{"compound": "trigonal SrRuSbO₆", "space_group": "P312", "method": "DFT (r2SCAN)", "high-frequency edge of the phonon DOS [cm^-1]": 687, "highest zone-centre LO frequency [cm^-1]": 678, "phonon band centre [cm^-1]": 369, "Debye temperature θD from the average phonon frequency [K]": 708, "maximum phonon gap [cm^-1]": 97, "zero-point energy [meV/atom]": 68.6}
{"compound": "monoclinic SrMn₃(P₂O₇)₂", "space_group": "P2₁/c", "method": "r2SCAN+U", "high-frequency edge of the phonon DOS [cm^-1]": 1223, "highest zone-centre LO frequency [cm^-1]": 1223, "phonon band centre [cm^-1]": 473, "Debye temperature θD from the average phonon frequency [K]": 907, "maximum phonon gap [cm^-1]": 181, "zero-point energy [meV/atom]": 87.9}